| formula | space group | case | theory | remark | result |
|---|---|---|---|---|---|
| MnPt12Sn3 | P4/mmm | - | r2SCAN | the magnetic order is undecided | maximum on-site magnetic moment 4.18 Bohr magnetons; saturation magnetisation μ_0M_s 0.24 T; absolute DOS spin polarization at EF 6 %; energy by which FM order is favored over the best competing order -2 meV per magnetic atom |
| BrFeN70W4 | P1 | (1-20)-oriented surface | r²SCAN+rVV10 | perhaps lowered by a distortion | surface energy σ 0.4 J/m² |
| Li2Mo2O8Zn | P1 | - | r²SCAN+U | - | cell volume per atom 15 Å³/atom |
| alpha-ZrSi | Pnma | (001) surface | PBEsol | - | work function 3.6 eV |
| AlAsO20Si2Y8 | P1 | - | r2SCAN | - | shear elastic modulus 57 GPa; modulus of elasticity in tension 141 GPa |
| AgZn6AlTe2S6 | Pmn21 | - | HSE06 | - | calculated energy gap 2.7 eV |
| Mg3O16Pt4Zn5 | Cm | start: r²SCAN | G0W0 from r²SCAN | - | minimum over k of Ec(k) − Ev(k) in r2SCAN-based G0W0 3.19 eV; direct QP gap minus fundamental QP gap (G_0W_0 from r2SCAN) 0.13 eV |
| Cu15Mg6Cd4Sb5O30 | P-1 | - | r²SCAN+rVV10 | - | incompressibility 101 GPa |